Computed values

With mBEEF, we obtain for rhombohedral Al3LuO6 (space group R3, rhombohedral) a mean electron effective mass of 0.42 m_e. Calculations on TaCoCu4 (space group F-43m) with r²SCAN (remark: doubtful: a missing or small moment may come from starting with too little spin, or none) yield a lowest optical phonon at the zone centre (negative if imaginary) of 81.31 cm⁻¹.